| crystal | space group | functional | result |
|---|---|---|---|
| Na5F4Br | I4/m | LDA | volume 14.3 Å³ per atom |
| Zr2SnSSe5 | P3m1 | rVV10 | electron effective mass 0.45 electron masses |